Simulation summary

We ran detailed balance with unit sticking on rev-vdW-DF2 on IrO₃_ads on iridium (111) (remark: this method missed its lab check on binding energies) and found that its log10 of the desorption rate constant in s⁻¹ at 200 °C is -15.0, its log10 of the desorption rate constant in s⁻¹ at 300 °C is -9.3 and its log10 of the desorption rate constant in s⁻¹ at 400 °C is -5.3.
We ran detailed balance with unit sticking on optB88-vdW//rev-vdW-DF2 on HI_ads on ruthenium (0001) (remark: the same calculation in rev-vdW-DF2 missed its lab check on binding energies; some starts fell apart, so it may be short-lived) and found that its log10 of the desorption rate constant in s⁻¹ at 200 °C is 6.8, its log10 of the desorption rate constant in s⁻¹ at 300 °C is 8.1 and its log10 of the desorption rate constant in s⁻¹ at 400 °C is 9.0.
We ran detailed balance with unit sticking on RPBE//rev-vdW-DF2 on CH3C(CH3)O adsorbed on Mo(110) (remark: the same calculation in rev-vdW-DF2 missed its lab check on binding energies) and found that its log10 of the desorption rate constant in s⁻¹ at 200 °C is 11.2, its log10 of the desorption rate constant in s⁻¹ at 300 °C is 12.4 and its log10 of the desorption rate constant in s⁻¹ at 400 °C is 13.2.
When WO₂F_ads on tungsten (110) is calculated with detailed balance with unit sticking on rev-vdW-DF2 (remark: this method missed its lab check on binding energies), the log10 of the desorption rate constant in s⁻¹ at 200 °C is -36.3, the log10 of the desorption rate constant in s⁻¹ at 300 °C is -26.8 and the log10 of the desorption rate constant in s⁻¹ at 400 °C is -20.1.